Calculated properties

compound, system, method, remark, result
bare Ru(0001) surface, "reaction HfCpCl3 → C5H4Cl3Hf* + H* (by C-H scission; HfCpCl3 = trichloro(cyclopentadienyl)hafnium) at a full inhibitor layer of butanethiol (bound by BuSH → C4H9S* + ½ H2; 5.7 per nm²), less one molecule per cell,, lateral cell area: 1.57 nm²", optB88-vdW//r2SCAN+rVV10, not checked against measurements, energy change of reaction from isolated reactants to adsorbed products 0.38 eV
cyclo[C(CHCH₂)CHCHCHCHCH]_ads → cyclo[C(CHCH)CHCHCHCHCH]_ads + H_ads at the molybdenum (111) surface, -, r2SCAN+rVV10//rev-vdW-DF2, not checked against measurements, reaction energy at infinite separation of the adsorbed species -0.07 eV
the reaction SiCl2OCH(CH3)2* → CH3CH(CH3)O* + SiCl2* on Si-terminated C54-TiSi2(111), -, r2SCAN+rVV10//rev-vdW-DF2, not checked against measurements, reaction energy at infinite separation of the adsorbed species 0.45 eV
bare TiN(100), "reaction [C2H3O2]* + MoOCl4 → Cl* + [C2H3O2]MoOCl3* at a full inhibitor layer of acetic acid (bound by AcOH → C2H3O2* + ½ H2; 5.6 per nm²), 1.78 nm² cell", rev-vdW-DF2//r2SCAN+rVV10, not checked against measurements, energy change of reaction from isolated reactants to adsorbed products -1.16 eV
amorphous SiO₂ with 4.1 OH/nm², "reaction O-H* + HfCpCl3 → O-HfCl3* + CpH (HfCpCl3 = trichloro(cyclopentadienyl)hafnium), lateral cell area: 1.45 nm²", r2SCAN+rVV10, not checked against measurements; includes a surface proton's move; one patch of a glass that a learned potential made; the reference surface relaxed to a lower form; the slab has a lower form, energy change of reaction from isolated reactants to adsorbed products -1.15 eV; reaction energy from the separated reactants to the separated products -0.46 eV; energy of desorption of the volatile product 0.69 eV
amorphous Ta₂O₅ with 4.7 OH/nm², "reaction O-H* + MoO2Cl2 → O-MoO2Cl* + HCl at a full inhibitor layer of ethanol (bound by EtOH + OH* → C2H5O* + H2O; 4.7 per nm²), less one molecule per cell,, lateral cell area: 1.27 nm²", optB88-vdW//r2SCAN+rVV10, not checked against measurements; one patch of a glass that a learned potential made; the slab has a lower form, reaction energy from the separated reactants to the separated products -0.10 eV
hydrogen abstraction from CH₃OH* by hfac* yielding CH₃O* and Hhfac* on the (211) face of rhodium, "Hhfac: hexafluoroacetylacetone (enol), hfac: hexafluoroacetylacetonate", r2SCAN+rVV10//rev-vdW-DF2, not checked against measurements; the slab's lower magnetic state isn't used, reaction energy at infinite separation of the adsorbed species -0.34 eV
amorphous HfO₂ with 6.7 OH/nm², "reaction MoCl5 → MoCl4* + Cl* at a full inhibitor layer of 3-hexyne (bound by hexyne + H* → C6H11*; 2.5 per nm²), lateral cell area: 1.19 nm²", optB88-vdW//r2SCAN+rVV10, not checked against measurements; in the adsorbed product the ligand only bridges to the surface; includes a rearrangement of the surface; one patch of a glass that a learned potential made, energy change of reaction from isolated reactants to adsorbed products -1.61 eV
the reaction SiH3N(CH3)2* → N(CH3)2* + SiH3* on Si-terminated NbSi2(10-12), -, r2SCAN+rVV10//rev-vdW-DF2, not checked against measurements, reaction energy at infinite separation of the adsorbed species -0.30 eV
β-Si₃N₄(0001) surface terminated with 6.0 OH nm⁻² and 6.0 NH nm⁻², "reaction N-H* + MoOF4 → N-MoOF3* + HF, lateral cell area: 1.50 nm²", rev-vdW-DF2//r2SCAN+rVV10, not checked against measurements; the gaseous product is hardly bound there; the slab has a lower form, energy change of reaction from isolated reactants to adsorbed products 1.12 eV
reaction H₂O* + I* → HI* + OH* on the Cu(111) surface, -, optB88-vdW//rev-vdW-DF2, not checked against measurements, reaction energy at infinite separation of the adsorbed species 1.56 eV
bare W(110) surface, "reaction Hf(NMe2)4 → C8H23HfN4* + H* (by C-H scission; Hf(NMe2)4 = tetrakis(dimethylamido)hafnium) at a full inhibitor layer of chlorotrimethylsilane (bound by SiMe3Cl → SiC3H9* + Cl*; 2.0 per nm²), less one molecule per cell,, lateral cell area: 1.48 nm²", optB88-vdW//r2SCAN+rVV10, "not checked against measurements; the inhibitors move aside, over an unknown barrier", energy change of reaction from isolated reactants to adsorbed products -2.33 eV
PF₃* → PF₂* + F* on the Si-terminated (101̄1) surface of hexagonal MoSi₂, -, RPBE//rev-vdW-DF2, not checked against measurements; the surface itself rearranges, reaction energy at infinite separation of the adsorbed species -0.75 eV
Al(CH₃CH(CH₃)O)Cl₂* → AlCl₂* + CH₃CH(CH₃)O* on the Al-terminated Al₃Ti(110) surface, -, RPBE//rev-vdW-DF2, this method puts whole depositions too far uphill, reaction energy at infinite separation of the adsorbed species 0.39 eV
SiH₃OCH₃* → CH₃O* + SiH₃* on Si-terminated TaSi₂(101̄2), -, r2SCAN+rVV10//rev-vdW-DF2, not checked against measurements, reaction energy at infinite separation of the adsorbed species -0.48 eV
CHNH₂* dissociation to CHNH* + H* on the CoSi₂(110) surface exposing both Co and Si, -, RPBE//rev-vdW-DF2, not checked against measurements, reaction energy at infinite separation of the adsorbed species -0.13 eV
elementary step Ta(NH₃)Cl(ad) → TaCl(ad) + NH₃(ad) on ε-TaN(101̄1) terminated by N atoms, -, RPBE//rev-vdW-DF2, this method puts whole depositions too far uphill, reaction energy at infinite separation of the adsorbed species -0.40 eV
SiCl₂* dissociation to SiCl* + Cl* on the CoSi(100) surface exposing both Co and Si, -, r2SCAN+rVV10//rev-vdW-DF2, not checked against measurements; the slab's lower magnetic state isn't used, reaction energy at infinite separation of the adsorbed species 0.01 eV
wurtzite CoO(0001) with 5.7 bridging OH per nm² (a model of cobalt's native oxide), "reaction EtOH → OEt* + H* (by O-H scission; EtOH = ethanol), 1.40 nm² cell", optB88-vdW//r2SCAN+rVV10, not checked against measurements; this method nearly closes the oxide's gap, energy change of reaction from isolated reactants to adsorbed products -1.36 eV
the reaction Ru(chd)* → Ru* + chd* on Al-terminated RuAl(100), "chd: 1,3-cyclohexadiene", rev-vdW-DF2, this method puts whole depositions too far uphill, reaction energy at infinite separation of the adsorbed species 0.91 eV
"loss of one H atom from adsorbed CH₃ to the Ni(111) surface, leaving CH₂* and H*", -, rev-vdW-DF2, not checked against measurements, reaction energy at infinite separation of the adsorbed species 0.02 eV
AlH(CH₃)₂* + IrCl(CO)₃* -> AlH(CH₃)₂Cl* + Ir(CO)₃* on Al/Ir-terminated IrAl (110), -, r2SCAN+rVV10//rev-vdW-DF2, this method puts whole depositions too far uphill; a bond is so stretched that an adsorbate may be little more than its pieces, reaction energy at infinite separation of the adsorbed species -0.86 eV
H₂O* + F* → HF* + OH* on Si-terminated tetragonal WSi₂(112), -, optB88-vdW//rev-vdW-DF2, not checked against measurements, reaction energy at infinite separation of the adsorbed species 0.54 eV
elementary reaction Al(CH₃)₃* → Al(CH₃)₂* + CH₃* on the Al-terminated (001) surface of θ-phase CuAl₂ with copper preadsorbed at 21.9 atoms/nm², simulation cell of 1.46 nm² in the surface plane, RPBE//rev-vdW-DF2, "this method puts whole depositions too far uphill; the surface itself rearranges; the layer rearranges into a lower form than its reference; an adsorbed state may be short-lived; the layer has a lower arrangement that the search missed; the layer is metastable; the products may have a lower form, or attract", reaction energy at infinite separation of the adsorbed species 0.78 eV
SiO(a) → O(a) + Si(a) dissociation step on the Al-terminated Al₃Ta(110) facet, -, RPBE//rev-vdW-DF2, not checked against measurements, reaction energy at infinite separation of the adsorbed species -0.29 eV